At the BEEF-vdW level, As1 Ga4 P1 Sb2 in #82 shows an average volume per atom of 26 A^3/atom. At the PBEsol level, Bi4 Ge1 Sn1 Zn2 in #82 (remark: without LO-TO splitting) shows an ω_max(Γ) of 182 cm-1. At the r2SCAN level, Nb1 O2 Sc6 Ta1 in #225 shows an average volume per atom of 17 A^3/atom. According to HSE06, Ba1 Cu1 Sc1 Te3 in #63 has a theoretical energy gap of 0.9 eV. At the PBEsol level, As1 In1 O2 in #166 (on the lattice of InScO2) (remark: without LO-TO splitting) shows an ω_max(Γ) of 546 cm-1. At the PBEsol level, Ge1 Pb1 Pt2 Zr2 in #160 shows a bulk modulus of 145 GPa. According to r2SCAN+SOC, Cd1 Ga2 Zn1 Zr8 in #89 has a DOS within ~0.4 eV of E_F of 1.057 states/eV per atom and a ΔH_mix relative to Zr4ZnGa (I422) and Zr4CdGa (I422) of -0.321 meV/atom. According to r2SCAN+SOC, As1 Au1 Si1 in #160 (+3% uniaxial strain along [11-20]) has a theoretical smallest direct gap of 1.267 eV. According to WC, Ag2 Au4 La1 in #139 has a DOS within ~0.2 eV of E_F of 0.519 states/eV per atom. At the rev-vdW-DF2 level, Ag2 In1 La1 O4 in #164 (remark: doubtful) shows a reciprocal of the direction-averaged inverse hole effective mass of 2.986 m_e. According to PBEsol, As2 In7 P2 Sb3 in #119 has a bulk modulus of 52 GPa. According to r2SCAN, C3 Mo1 Si2 in #44 has a volumetric mass density of 4.652 g/cc, a mean NN distance of 1.903 Å, a cell length a of 3.031 Å, a lattice parameter b of 9.630 Å, a cell parameter along the c axis of 4.603 Å and an avg. NN distance at the Mo site (4 neighbors) of 2.080 Å. At the MACE-MPA-0 (machine-learned potential) level, Au3In in Pmmn (+1.5% biaxial strain in the (001) plane) shows a wavenumber of the lowest-lying optical phonon at the Brillouin zone centre (negative if imaginary) of 28.52 cm-1. According to SOGGA, As1 Ga2 In1 N2 in #156 has a bulk modulus of 111 GPa. At the SevenNet-l3i5 (machine-learned potential) level, Cu2 Hf3 Pt1 in #123 shows an isotropic shear modulus μ (Hill approximation) of 31.55 GPa, an E_VRH of 88.41 GPa, a c11 of 177.2 GPa, a c12 of 131.2 GPa, a c13 of 138.7 GPa and a c33 of 170.0 GPa. According to r2SCAN+rVV10, Ge1 Mg1 O8 P2 in #12 has an electron band mass of 0.57 m_e. At the B3LYP level, Be4Si3CN8 in C2 (-2.4% uniaxial strain along [001]) shows a theoretical smallest direct gap of 5.543 eV. According to r2SCAN, Na4OI2 in I4/mmm has a directionally averaged lattice thermal conductivity κ_L at 300 K of 1.236 W/mK, a lattice thermal conductivity κ_⊥ (normal to c) at 300 K of 1.492 W/mK, a lattice contribution to the c-axis thermal conductivity at 300 K of 0.725 W/mK and an average lattice thermal conductivity of the isotopically pure crystal at 300 K of 1.236 W/mK. According to OFR2, Sc4O in Pm-3m has a DOS within ~0.2 eV of E_F of 1.790 states/eV per atom. At the PBEsol level, PbMg4Se5 in Imm2 shows an isotropic shear modulus μ (Hill approximation) of 6.32 GPa, an E_VRH of 18.07 GPa, a ν_H of 0.429, a speed of sound (longitudinal, polycrystalline) of 3.526 km s⁻¹ and an aggregate shear-wave velocity V_S of 1.240 km s⁻¹. At the r2SCAN level, Fe2 Mg1 O3 in #12 (remark: not the ground state; doubtful: the result may have an error that comes from the set-up or the analysis) shows a highest zone-center phonon frequency of the computed cell of 534.9 cm-1. According to SevenNet-0 (machine-learned potential), Co1 Cu4 Nb1 in #216 has an average volume per atom of 13 A^3/atom. At the PBEsol level, Al2 P1 Sb1 in #156 (+3% uniaxial strain along [11-20]) (remark: without LO-TO splitting) shows an ω_max(Γ) of 407 cm-1. At the HSE06 level, Ni1 P1 Ta1 in #194 shows an average volume per atom of 13 A^3/atom.